Computed values

[LDA on r²SCAN+rVV10 geometries] slab model of the orthorhombic Pca21 HfO2 (101) surface (free-standing, 5 cation layers), polar axis along c, clean surfaces (remark: not checked against measurements; it may have no barrier to the lower form; only metastable): E_vac at the face with positive polarisation charge referenced to E_vac at the face with negative polarisation charge = -1.09 eV
[LDA on r²SCAN+rVV10 geometries] slab model of the orthorhombic Pca21 Hf0.5Zr0.5O2 (011) surface (free-standing, 8 cation layers), [001] polar axis, Hf and Zr on alternating atomic planes, coverage per 37 Å² of 1 OH⁻ (positive face) and 1 H⁺ (negative face) (remark: not checked against measurements; sensitive to the arrangement of H): E_vac at the face with positive polarisation charge referenced to E_vac at the face with negative polarisation charge = 1.05 eV